Computed values

BN (F-43m, no. 216), Fe interstitial, q = -1, S = 1/2, no scattering by free electrons or holes
functional: HSE06 (partly with r2SCAN force constants) + T-matrix and Boltzmann transport
remark: the same calculation in r2SCAN missed its lab check on dopants that give free carriers; the defect's scattering is probably a little low; leaves out scattering by the defect's spin or reorientation; may not be converged in the phonon mesh; from a small supercell, whose images affect the defect strongly
defect concentration giving ΔκL/κL,0 = −10% at 300 K: 1.9e+18 cm^-3
defect concentration giving ΔκL/κL,0 = −50% at 300 K: 2.7e+19 cm^-3

GaN, Al interstitial, defects of charge +1, no scattering by free electrons or holes, mean over crystal directions
functional: r2SCAN + T-matrix and Boltzmann transport
remark: this method missed its lab check on dopants that give free carriers; the defect's scattering is probably a little low
defect concentration giving ΔκL/κL,0 = −10% at 300 K: 2.8e+18 cm^-3
defect concentration giving ΔκL/κL,0 = −50% at 300 K: 4.4e+19 cm^-3

AlN, Si substitutional on N, defects with charge +1 and 2 unpaired electrons, no phonon scattering by free carriers, mean over crystal directions
functional: PBEsol (partly with r2SCAN force constants) + T-matrix and Boltzmann transport
remark: the same calculation in r2SCAN missed its lab check on dopants that give free carriers; the defect's scattering is probably a little low; leaves out scattering by the defect's spin or reorientation; from a small supercell, whose images affect the defect strongly; sensitive to a small gap between the defect's levels
defect concentration giving ΔκL/κL,0 = −10% at 300 K: 1e+18 cm^-3
defect concentration giving ΔκL/κL,0 = −50% at 300 K: 1.8e+19 cm^-3

Si, substitutional W atom, q = -1, S = 1/2, no scattering by free electrons or holes
functional: HSE06 (partly with r2SCAN force constants) + T-matrix and Boltzmann transport
remark: the same calculation in r2SCAN missed its lab check on dopants that give free carriers; leaves out scattering by the defect's spin or reorientation; from a small supercell, whose images affect the defect strongly; the force constants are rough
defect concentration giving ΔκL/κL,0 = −10% at 300 K: 1.5e+18 cm^-3
defect concentration giving ΔκL/κL,0 = −50% at 300 K: 3.5e+19 cm^-3

ZnO, Co substitutional on Zn, defects with charge +1 and 4 unpaired electrons, no phonon scattering by free carriers, mean over crystal directions
functional: r2SCAN + T-matrix and Boltzmann transport
remark: this method missed its lab check on dopants that give free carriers; the defect's scattering is probably a little low; leaves out scattering by the defect's spin or reorientation; the change in the bonds probably reaches beyond the atoms calculated
defect concentration giving ΔκL/κL,0 = −10% at 300 K: 1.1e+20 cm^-3

zinc-blende Ge0.5Si0.5, Au interstitial, modeled as ordered, charge state q = +1, no phonon scattering by electrons or holes
functional: PBEsol (partly with r2SCAN force constants) + T-matrix and Boltzmann transport
remark: the same calculation in r2SCAN missed its lab check on dopants that give free carriers; may not be converged in the phonon mesh; the real, disordered material conducts heat much less well; rough, as an atom is too loosely held to be harmonic
defect concentration giving ΔκL/κL,0 = −10% at 300 K: 5.8e+17 cm^-3
defect concentration giving ΔκL/κL,0 = −50% at 300 K: 1.5e+19 cm^-3